Formula  Symmetry  Case  Functional  Remark  Result
monoclinic hafnium tantalum carbide Hf₂Ta₄C₅  C2/m  substitutional N on the C site (NC) (next to 6 Hf), 1 in 15  rev-vdW-DF2  doubtful: it includes the strain energy of another functional's geometry  substitutional energy -1.96 eV
cubic Y₆In₂CO  Fm3̄m  neutral native O interstitial (Oᵢ), 30-atom cell  DFT (r2SCAN)  -  largest displacement magnitude among host-lattice atoms 0.266 Å
Zr2Mo3Ge4  P21/c  (010) surface, 10.2 Å film  HSEsol  -  calculated bandgap 0.00 eV
hexagonal intermetallic Zr₂VFe₃  P6₃/mmc  substitutional Sn on the vanadium site (Sn_{V}), 1 in 6  DFT (r2SCAN)  doubtful  electronic density of states near the Fermi level (within about 0.4 eV) 0.770 states/eV per atom; spin polarization P close to the Fermi level 9.47 %; total magnetic moment per cell 24.2 Bohr magnetons; largest atomic spin magnetic moment 2.477 Bohr magnetons